{"compound": "D022 TaNi3", "method": "DFT-r2SCAN", "superconducting T_c for a Coulomb pseudopotential of 0.10 [K]": 0.00, "superconducting T_c for a Coulomb pseudopotential of 0.16 [K]": 0.00}